Computed values

Fm-3m SrF2(110) on Fm-3m Ag(110)
functional: r2SCAN+rVV10
remark: this method missed its lab check
out-of-plane optical permittivity ε∞,⊥ of the film: 2.18